[DFT-r2SCAN] Ba2ZrPoO6 (R-3): highest hole effective mass in any crystal direction = 0.59 m_e, energy separation between the highest and second-highest valence bands at the VBM k-point = 1.91 eV, closest approach in energy of the next band to the lowest conduction band in the vicinity of the CBM = 0.31 eV, minimum VB1–VB2 splitting over states near the VBM = 1.60 eV
[DFT-r2SCAN] pyrochlore In2Ge2O7: highest hole effective mass in any crystal direction = 4.04 m_e, energy separation between the highest and second-highest valence bands at the VBM k-point = 0.00 eV, closest approach in energy of the next band to the lowest conduction band in the vicinity of the CBM = 3.25 eV, minimum VB1–VB2 splitting over states near the VBM = 0.00 eV, splitting between the spin-up and spin-down conduction band minima = 0.00 eV, abs(Ev↑ − Ev↓) = 0.00 eV
[r2SCAN+rVV10] rhombohedral BaCaTe2 (R-3m, #166): highest hole effective mass in any crystal direction = 0.69 m_e, energy separation between the highest and second-highest valence bands at the VBM k-point = 0.08 eV, closest approach in energy of the next band to the lowest conduction band in the vicinity of the CBM = 2.29 eV, minimum VB1–VB2 splitting over states near the VBM = 0.02 eV
[DFT-r2SCAN] monoclinic Ba2ThMn2Sb4 (C2/m, #12): highest hole effective mass in any crystal direction = 2.96 m_e, energy separation between the highest and second-highest valence bands at the VBM k-point = 0.83 eV, closest approach in energy of the next band to the lowest conduction band in the vicinity of the CBM = 0.73 eV, minimum VB1–VB2 splitting over states near the VBM = 0.29 eV
[DFT-r2SCAN] monoclinic Ca5Si2N6 (C2/m, #12): highest hole effective mass in any crystal direction = 6.05 m_e, energy separation between the highest and second-highest valence bands at the VBM k-point = 0.19 eV, minimum vertical separation between the two lowest conduction bands near the CBM = 0.08 eV, minimum VB1–VB2 splitting over states near the VBM = 0.03 eV, splitting between the spin-up and spin-down conduction band minima = 0.00 eV, abs(Ev↑ − Ev↓) = 0.00 eV
[DFT-r2SCAN] cubic CsAu (Fm-3m, #225): highest hole effective mass in any crystal direction = 0.846 m_e, energy separation between the highest and second-highest valence bands at the VBM k-point = 1.10 eV
[r2SCAN+rVV10] tetragonal LiCd2InTe4 (I-42m, #121): highest hole effective mass in any crystal direction = 0.66 m_e, energy separation between the highest and second-highest valence bands at the VBM k-point = 0.01 eV, closest approach in energy of the next band to the lowest conduction band in the vicinity of the CBM = 1.07 eV, minimum VB1–VB2 splitting over states near the VBM = 0.00 eV, splitting between the spin-up and spin-down conduction band minima = 0.00 eV, abs(Ev↑ − Ev↓) = 0.00 eV
[DFT-r2SCAN] BaZnO2 (P3121): highest hole effective mass in any crystal direction = 4.41 m_e, energy separation between the highest and second-highest valence bands at the VBM k-point = 0.08 eV, closest approach in energy of the next band to the lowest conduction band in the vicinity of the CBM = 1.45 eV, minimum VB1–VB2 splitting over states near the VBM = 0.00 eV, splitting between the spin-up and spin-down conduction band minima = 0.00 eV, abs(Ev↑ − Ev↓) = 0.00 eV